Crystal  Symmetry  System  Method  Remark  Result
amorphous In-Ga-Zn oxide (In:Ga:Zn = 5:1:3)  -  13 O atoms (those within 4 Å of the defect) at an O vacancy (charge 0; the missing O was bonded to 3 In and 1 Zn; nearest metals In at 1.7 Å, In at 1.8 Å, In at 2.7 Å, Zn at 2.7 Å and In at 3.6 Å)  r²SCAN  not checked against measurements; a learned potential made the glass  mean initial-state O 1s core-level shift (CLS) in binding energy vs. the same atoms without the defect -0.04 eV
the Al adatom on fcc Al(210)  -  ideal cut  r²SCAN  not checked against measurements; this ideal face wouldn't be stable in equilibrium  E_f (relative to bulk) -0.03 eV
surface step Ir(CH2CHCH2)(CO)3* + H* → Ir(CO)3* + CH3CHCH2* on the (111) face of iridium  -  -  RPBE//rev-vdW-DF2  this method puts whole depositions too far uphill; a bond is so stretched that an adsorbate may be little more than its pieces; a ligand is bound by another atom than usual  surface reaction energy ΔE, each adsorbate in its own cell -0.51 eV
bare C54-phase TiSi2(001)  -  reaction pyridine → C5H4N* + H* (by C-H scission), in-plane cell area 1.57 nm², pressure of the gas 10 Pa  transition-state theory on optB88-vdW//r2SCAN+rVV10  r2SCAN+rVV10 missed its lab check on sticking probabilities; assumes that the H is carried off; other bonds change too; the slab has a lower form  log10 of the site-normalized net reaction rate in s⁻¹ at 150 °C, with competing channels neglected 4.5; log10 of the site-normalized net reaction rate in s⁻¹ at 250 °C, with competing channels neglected 4.4; log10 of the site-normalized net reaction rate in s⁻¹ at 350 °C, with competing channels neglected 4.4; log10 of the site-normalized net reaction rate in s⁻¹ at 450 °C, with competing channels neglected 4.3
2,2,6,6-tetramethyl-3,5-heptanedione (enol) adsorbed on bare W(110)  -  coverage 0.67 per nm², intact  r2SCAN+rVV10  -  surface deformation energy 0.42 eV; adsorbate contribution to the deformation energy 3.66 eV; adsorbate-surface interaction energy relative to the deformed fragments -7.22 eV; change in nonlocal dispersion energy on adsorption -1.22 eV
Rh2Si  Pnma  randomly placed Si atoms on Rh sites, 6.2 per 100 lattice sites, or 9% of the Rh sites  r2SCAN on PBEsol geometries  the perfect host distorts too  electronic density of states at the Fermi energy, N(EF) 0.50 states/(eV atom)
copper (111) surface, bare before adsorption, with 27.3 × 10¹⁴ O atoms/cm² adsorbed  -  reaction H2O(g) → O(surface) + H2(g), simulation cell with a 0.66 nm² cross-section parallel to the surface  RPBE//r2SCAN+rVV10  r2SCAN+rVV10 missed its lab check; a rebuilt layer, which a real surface needn't reach  average reaction energy from zero to this coverage 1.49 eV
Ge–Ge scission by HCl in aqueous media (germanium modeled as the Ge(GeH3)(OH)2–GeH3 cluster)  -  explicit solvation by 3 extra waters, 1 molar etchant in preassociated form, direct channel, not via an adduct  ωB97M-V/C-PCM//B3LYP-D4  this method missed its lab check; the change with temperature is unreliable; ωB97M-V's barriers for Ge and SiGe are far above those from measured etch rates  log10 of the pseudo-first-order Eyring rate constant per bond in s⁻¹ at 80 °C and 1 mol/L preassociated etchant -7.7
Hf-doped wurtzite Al0.75Sc0.25N with Hf on 6.25% of cation sites and charge-compensating vacancies on 2.08% of cation sites  -  (0001) film, εxx = εyy = -1%, single SQS cell (Al32Sc12Hf3N48)  r2SCAN+rVV10  not checked against measurements  lattice constant a 3.241 Å; c-axis length 4.982 Å
reaction Cu(CO)(g) + e⁻ → Cu⁻(g) + CO⁺(g) + e⁻  -  -  B2GP-PLYP-D3(BJ)//ωB97X-D3(BJ)  not checked against measurements  Eth (thermochemical, 0 K) 13.41 eV
Mg-Ta co-doped wurtzite GaN with 33.3% Mg and 16.7% Ta on the cation sites  -  no applied stress, one quasirandom Ga24Mg16Ta8N48 supercell, lowest-energy route found for polarity inversion of 48 f.u., path unconstrained  HSE06 on r2SCAN+rVV10 geometries  not checked against measurements  polarisation switching barrier 44.5 meV per formula unit
LaSi2 (lanthanum disilicide)  I4_1/amd  lanthanum on the silicon site (La_Si)  r2SCAN + dilute-defect thermodynamics with r2SCAN vibrations  not checked against measurements  base-10 logarithm of the equilibrium number of defects per lattice site at 400 °C in the stoichiometric compound -40.5; base-10 logarithm of the equilibrium number of defects per lattice site at 400 °C in off-stoichiometric material with 0.2 at.% excess lanthanum -29.7; base-10 logarithm of the equilibrium number of defects per lattice site at 400 °C in off-stoichiometric material with 0.2 at.% excess silicon -45.8
CH2C(CH2)N* dissociation to CH2CN* + CH2* on Si-precovered NiSi(111) (Ni/Si termination, 13.0 Si adatoms nm⁻²)  -  1.16 nm² of surface per periodic cell  optB88-vdW//rev-vdW-DF2  not checked against measurements  surface reaction energy ΔE, each adsorbate in its own cell 0.11 eV
gaseous PH2(iPr)  -  name: isopropylphosphine  ωB97M-V//ωB97X-D3(BJ)  -  vertical ionization energy 9.34 eV
Mo_4 on Ru(0001)-(2×2)-O (0.25 ML, hcp sites)  -  lowest-energy geometry found, no chemical reaction with the support  PBEsol  the same calculation in r2SCAN+rVV10 missed its lab check; a larger cell may hold a lower, longer shape; rests on an intact structure that is metastable against reacting with the surface  binding energy per atom relative to isolated adatoms (positive = bound) 0.79 eV; E_(N−1) + E1 − EN (adsorbed clusters and isolated adatom) 0.97 eV; energy per metal atom referenced to the bulk phase of the metal 1.55 eV; per-atom atomisation energy of the adsorbed cluster into gas-phase atoms, leaving the clean slab 5.57 eV; fragmentation energy into adsorbed clusters of 2 and 2 atoms 1.24 eV
AlN (aluminium nitride)  P6_3mc  screw-type threading dislocation, [0001] Burgers vector, [0001] line, energetically preferred core among those found, dipole supercell, dipole separation 19 Å  dielectric-dependent r2SCAN hybrid on r2SCAN geometries  not checked against measurements  dislocation line energy (core + elastic) 4.556 eV/Å